{"formula": "NiAg₃", "sg": "P4/mmm", "case": "uniaxially strained by -1% along [110]", "xc": "PBEsol", "mean lateral strain ε_lat [%]": 0.427}
{"formula": "WMoS2Te2", "sg": "P-6m2", "case": "-0.5% uniaxial strain along [0001]", "xc": "PBE+D3(BJ)", "mean lateral strain ε_lat [%]": 0.030}
{"formula": "HgCdSTe", "sg": "P3m1", "case": "uniaxially strained by +0.75% along [11-20]", "xc": "PBEsol", "mean lateral strain ε_lat [%]": -0.277}
{"formula": "Li₃Ag₃PAs", "sg": "P3m1", "case": "uniaxially strained by +1% along [0001]", "xc": "PBEsol", "mean lateral strain ε_lat [%]": -0.132}
{"formula": "Cd3HgS4", "sg": "P3m1", "case": "-2% uniaxial strain along [11-20]", "xc": "r2SCAN", "mean lateral strain ε_lat [%]": 0.722}
{"formula": "Ga₅AlN₆", "sg": "R3", "case": "uniaxially strained by -0.5% along [0001]", "xc": "r2SCAN", "mean lateral strain ε_lat [%]": 0.099}
{"formula": "Cs₃Rb₂Br₂I₃", "sg": "I4/mmm", "case": "uniaxially strained by +1.6% along [001]", "xc": "PBEsol", "mean lateral strain ε_lat [%]": -0.148}
{"formula": "InGa₂AlO₆", "sg": "R3", "case": "uniaxially strained by -0.5% along [1-100]", "xc": "r2SCAN", "mean lateral strain ε_lat [%]": 0.151}
{"formula": "Rb₃K₃Au₂O₂", "sg": "P-4m2", "case": "uniaxially strained by -1.2% along [110]", "xc": "PBE", "mean lateral strain ε_lat [%]": 0.329}
{"formula": "Pb4SSe3", "sg": "P4/mmm", "case": "-1.5% uniaxial strain along [001]", "xc": "PBEsol", "mean lateral strain ε_lat [%]": 0.101}
{"formula": "GaAlO3", "sg": "R3c", "case": "+0.5% uniaxial strain along [1-100]", "xc": "PBEsol", "mean lateral strain ε_lat [%]": -0.137}
{"formula": "Cu₂InScO₄", "sg": "P-31m", "case": "uniaxially strained by -1.5% along [0001]", "xc": "PBE", "mean lateral strain ε_lat [%]": 0.613}
{"formula": "CaNi₂P₂", "sg": "I4/mmm", "case": "uniaxially strained by +2.4% along [001]", "xc": "PBEsol", "mean lateral strain ε_lat [%]": -0.632}
{"formula": "GeBi2Sb2Te7", "sg": "P-3m1", "case": "-3% uniaxial strain along [11-20]", "xc": "rev-vdW-DF2", "mean lateral strain ε_lat [%]": 0.992}
{"formula": "Mo2S3Se", "sg": "P3m1", "case": "+1.2% uniaxial strain along [1-100]", "xc": "PBE+D3(BJ)", "mean lateral strain ε_lat [%]": -0.214}
{"formula": "ordered Ta₀.₈Nb₀.₂C", "sg": "R-3m", "case": "uniaxially strained by -1% along [0001]", "xc": "PBE", "mean lateral strain ε_lat [%]": 0.275}
{"formula": "ZrZnP", "sg": "P-62m", "case": "uniaxially strained by +2.4% along [0001]", "xc": "PBE", "mean lateral strain ε_lat [%]": -0.805}
{"formula": "LiLaBi₂", "sg": "P4/nmm", "case": "uniaxially strained by -0.75% along [110]", "xc": "r2SCAN", "mean lateral strain ε_lat [%]": 0.246}
{"formula": "SnCdSe2", "sg": "P4/mmm", "case": "+1.2% uniaxial strain along [001]", "xc": "r2SCAN", "mean lateral strain ε_lat [%]": -0.205}
{"formula": "In₂GaAl₂P₅", "sg": "R3m", "case": "uniaxially strained by +2.4% along [1-100]", "xc": "r2SCAN", "mean lateral strain ε_lat [%]": -0.585}
{"formula": "Mn₂NiCuSb₂", "sg": "R3m", "case": "uniaxially strained by -0.8% along [0001]", "xc": "PBEsol", "mean lateral strain ε_lat [%]": 0.225}
{"formula": "ordered InSb₀.₅As₀.₅", "sg": "P-4m2", "case": "uniaxially strained by +3% along [001]", "xc": "PBE", "mean lateral strain ε_lat [%]": -0.978}
{"formula": "Na₂SrSnO₄", "sg": "P-6m2", "case": "uniaxially strained by -0.8% along [0001]", "xc": "PBE", "mean lateral strain ε_lat [%]": 0.142}
{"formula": "Ti₂Ru₄PtAl₃", "sg": "R3m", "case": "uniaxially strained by -3% along [0001]", "xc": "r2SCAN", "mean lateral strain ε_lat [%]": 0.859}
{"formula": "InGaAl₂N₄", "sg": "P-42m", "case": "uniaxially strained by -1.6% along [001]", "xc": "PBEsol", "mean lateral strain ε_lat [%]": 0.589}
{"formula": "WC-type molybdenum mononitride", "sg": "P-6m2", "case": "uniaxially strained by -2% along [1-100]", "xc": "PBEsol", "mean lateral strain ε_lat [%]": 0.458}
{"formula": "Ga₃PSb₂", "sg": "P3m1", "case": "uniaxially strained by +3% along [11-20]", "xc": "PBEsol", "mean lateral strain ε_lat [%]": -0.736}
{"formula": "Cr₂S₃ (dichromium trisulfide)", "sg": "R-3", "case": "uniaxially strained by +2.4% along [0001]", "xc": "LDA", "mean lateral strain ε_lat [%]": -0.689}
{"formula": "WGe₂ (tungsten digermanide)", "sg": "I4/mmm", "case": "uniaxially strained by +1.5% along [001]", "xc": "PBEsol", "mean lateral strain ε_lat [%]": -0.297}
{"formula": "MnZnOS", "sg": "P3m1", "case": "uniaxially strained by -1.5% along [0001]", "xc": "PBE", "mean lateral strain ε_lat [%]": 0.418}
{"formula": "Lu₂CoIn₃", "sg": "P6₃/mmc", "case": "uniaxially strained by -1.2% along [0001]", "xc": "PBEsol", "mean lateral strain ε_lat [%]": 0.294}
{"formula": "Mg₂AsI", "sg": "R3m", "case": "uniaxially strained by +1.5% along [11-20]", "xc": "PBEsol", "mean lateral strain ε_lat [%]": -0.548}